Simulation summary

[HSE06 ΔSCF on r2SCAN+rVV10 geometries] hydroxyl-covered monoclinic ZrO2(-111) with a bridging OH density of 4.5 × 10¹⁴ cm⁻², surface Zr atom (bonded to 6 O, and to N of the adsorbate; 1.5 Å below the adsorbate-free surface's top heavy atom; one of 2 alike) beside the adsorbed product of the step O-H* + Zr(NEtMe)4 → O-Zr(NEtMe)3* + HNEtMe, adsorption density 0.75 nm⁻² (remark: its lab check passed, but had no case like this; the product may have lower forms; less sure for a transition metal in a compound): core-level Zr 3d5/2 binding-energy shift (relative to the substrate's own line) = -0.01 eV